According to DFT (PBEsol), GdPd2Si2 [I4/mmm] has an a of 4.110 Å, a unit cell dimension c of 9.936 Å, a D_calc of 8.434 g/cc, an avg. NN distance rNN of 2.534 Å, a smallest first-neighbour distance of palladium of 2.443 Å and a longest center-to-vertex distance in the Pd coordination polyhedron of 2.443 Å.